Calculated properties

We ran ωB97X-D3(BJ) on an intermediate of the gas-phase ligand exchange Ir(Me-amd)(CO)2 + SiH3N(CH3)2 → Ir(N(CH3)2)(CO)2 + SiH3N(C(CH3)(NCH3))(CH3) (singlet, with both the old and the new bonds; Me-amd: N,N'-dimethylacetamidinate) and found that its length of the Ir–N bond that is cleaved in the reaction is 2.09 Å, its Mayer bond index of the Ir-N bond that the reaction cleaves is 0.45, its length of the Si–N bond that is cleaved in the reaction is 2.00 Å, its Mayer bond index of the Si-N bond that the reaction cleaves is 0.62, its Ir–N separation for the bond created by the reaction is 2.11 Å and its Mayer bond index of the Ir-N bond that the reaction creates is 0.44.